First-principles data

ordered CdTe0.25Se0.75 (#25), missing Te atom (v_Te) | r²SCAN+rVV10 with HSE06 band edges (remark: further charges may be stable) | ZPL position for electron capture by a center of charge +1: 0.88 eV | dFC (electron capture, initial charge state +1): 0.78 eV | mean phonon energy of the q → q − 1 electron-capture transition with q = +1: 11 meV | Huang–Rhys factor S (lower bound, electron capture, q = +1): 69.3 | classical nonradiative multiphonon (NMP) barrier for electron capture in charge state +1: 0.00 eV
β-Al2Ca3N4, missing Ca atom (v_Ca), 4e (0, 0.1, 0.25), under optimal growth conditions for forming this defect | r²SCAN with HSE06 band edges | defect formation energy at mid-gap: 1.39 eV
SrRhTeO6 (P-31c), (10-12) surface, ending in 4 O over RhTe, from the bulk band edges | DFT-HSE06 | EA: 4.5 eV
ordered Mg0.5Zn0.5O (#156), substitutional Al impurity at the Mg site (Al_Mg), growth conditions most conducive to defect formation | r²SCAN with HSE06 band edges | defect formation energy at mid-gap: -0.93 eV
NdIrIn2 (Cmcm), (001) surface, ending in In over NdIr | DFT-r2SCAN | surface energy σ: 1.1 J m⁻²
Y1.25Lu0.75O3 (#206), chemically disordered alloy | DFT-HSE06 | calculated band gap Eg: 5.5 eV
CrY4OS6(110) (#31), half a layer of Cr termination above 2 S | DFT-r2SCAN | surface energy σ: 0.7 J m⁻²
K3Au3Sb2 (R-3m), Ba on K's site, site 6c at 0 0 0.42, in the growth that favours it most | r²SCAN+rVV10 with HSE06 band edges (remark: further charges may be stable) | ΔEf(q = +1) with the Fermi energy at the VBM: -0.24 eV | ΔEf(q = 0) with the Fermi energy at the VBM: 1.14 eV
Y2MoO12Se3 (#2), substitutional C impurity at the O site (C_O), crystallographic site 2i, (x, y, z) = (0.08, 0.6, 0.38) | r²SCAN with HSE06 band edges (remark: further charges may be stable) | charge-state transition level (+4/+2) referenced to the VBM: 1.77 eV | charge-state transition level (+4/+2) under the CBM: 2.41 eV | charge-state transition level (+2/+1) referenced to the VBM: 2.44 eV | charge-state transition level (+2/+1) under the CBM: 1.74 eV | charge-state transition level (+1/-2) referenced to the VBM: 2.81 eV | charge-state transition level (+1/-2) under the CBM: 1.37 eV
Y3Se4(100) (#12), half a layer of Y termination above 2 Se | r²SCAN+rVV10 | work function: 2.4 eV
chalcopyrite copper aluminum sulfide, Al antisite on the S site (Al_S) | r²SCAN with HSE06 band edges | photoluminescence linewidth at room temperature for recombination of a conduction-band electron with the defect in charge state +1: 0.27 eV
LiGeSe2 (#2), electron self-trapping | DFT-r2SCAN (remark: no self-trapped carrier was found) | self-trapping energy EST: 0.00 eV
Sr2InTaO6 (P21/c), N on O's site, site 4e at 0.26 0.71 0.04 | DD-RSH-CAM (remark: further charges may be stable) | charge-state transition level (+3/+2) referenced to the VBM: 1.73 eV | charge-state transition level (+3/+2) under the CBM: 5.51 eV | charge-state transition level (+2/0) referenced to the VBM: 2.77 eV | charge-state transition level (+2/0) under the CBM: 4.47 eV | charge-state transition level (0/-1) referenced to the VBM: 3.06 eV | charge-state transition level (0/-1) under the CBM: 4.18 eV
inverse spinel magnesium orthostannate (#74), missing Mg atom (v_Mg), 4c position, (x, y, z) = (0.25, 0.25, 0.25), growth chemical potentials minimizing the defect's E_form | r²SCAN with HSE06 band edges | defect formation energy at mid-gap: 3.55 eV
thiospinel Cr4FeCuS8(110), half a layer of Cr2S4 termination above CuFeCr2S4, from the bulk band edges | DFT-HSE06 | EA: 5.1 eV
ordered AgGa0.5Al0.5Se2 (#82), Ag antisite on the Ga site (Ag_Ga), growth conditions most conducive to defect formation | r²SCAN+rVV10 with HSE06 band edges | ΔEf(q = -1) with the Fermi energy at the VBM: 1.90 eV | ΔEf(q = -2) with the Fermi energy at the VBM: 3.11 eV
BeGeSb2 (I-42d), (001) surface, ending in half a plane of Sb over BeGe | r²SCAN+rVV10 | tensile surface stress τ averaged over in-plane directions: 1.2 N/m
BaP4Te2 (#62), interstitial H atom (H_i), growth conditions most conducive to defect formation | r²SCAN+rVV10 with HSE06 band edges (remark: further charges may be stable) | defect formation energy at mid-gap: 1.38 eV
TiCaN2 (#59), neutral missing Ca atom (v_Ca), Ca-rich growth conditions | DFT-r2SCAN | defect formation energy without geometry optimisation: 7.09 eV | change in net magnetic moment: 0.0 μ_B
GaK3Te3(100) (#14), KTe termination above K | r²SCAN+rVV10 | surface energy σ: 0.2 J m⁻²
silver gallium germanium sulfide (#82), substitutional F impurity at the S site (F_S), growth conditions most conducive to defect formation | r²SCAN with HSE06 band edges | ΔEf(q = +1) with the Fermi energy at the VBM: -0.20 eV | ΔEf(q = 0) with the Fermi energy at the VBM: 1.50 eV | ΔEf(q = -1) with the Fermi energy at the VBM: 2.92 eV
SrHg2O2Cl2 (P21/c), Li on Hg's site, site 4e at 0.4 0.67 0.37 | r²SCAN with HSE06 band edges | charge-state transition level (0/-1) referenced to the VBM: 1.30 eV | charge-state transition level (0/-1) under the CBM: 1.78 eV
MgHgCd2Se4 (I-42m), Al on Mg's site | r²SCAN+rVV10 with HSE06 band edges | charge-state transition level (+1/0) referenced to the VBM: 1.59 eV | charge-state transition level (+1/0) under the CBM: 0.01 eV
Ir5La(11-20) (#191), 2 Ir termination above LaIr3 | DFT-r2SCAN | work function: 4.3 eV